Computed values

Calculations on a trigonal Mg6Pd2Zn(11-20) slab (P-3m1) (t_film = 9.2 Å) with rev-vdW-DF2 yield a work function of 3.91 eV.
Calculations on a rhombohedral Ca4S3(10-11) slab (R-3m) (t_film = 3.4 Å) with PBEsol yield a work function of 2.88 eV.
With r2SCAN+SOC, we obtain for the (110) surface of Y4AgAl3 (P4/mmm) (12.6 Å film) a work function of 3.49 eV.
Calculations on an orthorhombic NbCo6Al5(010) slab (Cmmm) (t_film = 12.2 Å) with PBEsol yield a work function of 4.96 eV.
Calculations on a hexagonal Pd3Cu(0001) slab (P63/mmc) (t_film = 8.9 Å) with LDA yield a work function of 5.52 eV.
Calculations on a trigonal Co3AuSn2(10-10) slab (P-3m1) (t_film = 14.9 Å) with r2SCAN+rVV10 yield a work function of 4.48 eV.
With r2SCAN+rVV10, we obtain for a 2D form of monoclinic WSnS2Te2 (Cm) (number of layers: 3) (remark: doubtful) a work function of 5.45 eV.
With vdW-DF2, we obtain for a 2D form of GeTiTe3 (remark: doubtful) a work function of 4.97 eV.
Calculations on a trigonal Nb3WCN3(11-20) slab (P3m1) (t_film = 7.3 Å) with r2SCAN+D3(BJ)-ATM yield a work function of 4.23 eV.
Calculations on a (010) film of FeCoSi (about 7 Å thick, with Hf for the outermost Co) with LDA yield a work function of 3.21 eV.
With PBEsol, we obtain for a triclinic Au3Ge2(010) slab (P-1) (t_film = 15.8 Å) a work function of 4.54 eV.
With PBEsol, we obtain for a cubic Ti3Sb(111) slab (Pm-3m) (t_film = 11.8 Å) a work function of 4.18 eV.
Calculations on a tetragonal Hf3Pd5(110) slab (P4/mmm) (t_film = 4.8 Å) with WC yield a work function of 3.97 eV.
Calculations on a Heusler ScPt2In(110) slab (t_film = 11.5 Å) with BLYP yield a work function of 3.50 eV.
With optB88-vdW, we obtain for the (311) surface of PtAg3 (Pm-3m) (7.3 Å film) a work function of 4.77 eV.
With optB88-vdW, we obtain for a slab model of the (110) surface of Hf2RhZn (around 9 angstroms thick, outermost rhodium swapped out for iridium) a work function of 4.51 eV.
Calculations on a tetragonal Zr2Pt2GaSb(110) slab (I-42d) (t_film = 8.8 Å) with revTPSS yield a work function of 3.87 eV.
With PBEsol, we obtain for an orthorhombic Pd3Au4(010) slab (Immm) (t_film = 5.9 Å) a work function of 5.27 eV.
Calculations on an orthorhombic TiV5(100) slab (Cmmm) (t_film = 6.5 Å) with HSE03 yield a work function of 4.95 eV.
With r2SCAN, we obtain for the (100) surface of MgY2Ga2 (P4/mbm) (7.3 Å film) a work function of 3.23 eV.
With r2SCAN, we obtain for an orthorhombic Co6Ni3Cu(110) slab (Amm2) (t_film = 7.6 Å) a work function of 4.48 eV.
With HISS+SOC, we obtain for a monoclinic LiSbS(010) slab (P21/m) (t_film = 10.9 Å) (remark: doubtful) a work function of 4.37 eV.
With HSE12, we obtain for a (11-20) film of NaTiS2 (about 10 Å thick) (remark: doubtful: this k-mesh is coarse for a metal) a work function of 3.59 eV.
With r2SCAN, we obtain for the (001) surface of Ti2Ge (I4/mmm) (14.3 Å film) a work function of 3.62 eV.